At the OFR2 level, Sr₂PtCoSi₂ (P4̄m2, No. 115) ((001) in-plane biaxial strain of -1.6%) shows a cell volume per atom of 22.9 Å³ per atom. According to DFT (PBEsol), Cs₄RbLiO₂Se (P4/mmm, No. 123) has a cell volume per atom of 33.6 Å³ per atom. At the DFT (PBEsol) level, Sr2Rh2GeSi (P4mm) (-3% biaxial strain in the (001) plane) shows a cell volume per atom of 23.4 Å³ per atom. At the r2SCAN meta-GGA level, SrTl₂P₂ (P6₃/mmc, No. 194) shows a cell volume per atom of 27.9 Å³ per atom.